Computed values

Q: What does HSE06 on r²SCAN geometries give for an O atom (bonded to 2 Ga and 1 Zn; 2.94 Å from the defect) at interstitial H (charge +1; as a hydroxyl; nearest metals In at 2.4 Å, In at 2.6 Å, Ga at 2.9 Å, In at 3.0 Å and Ga at 3.1 Å) in InGaZnO₄ (amorphous) (remark: such values missed their lab check; a learned potential made the glass)?
A: The quadrupole coupling C_Q of ¹⁷O is 6.08 MHz.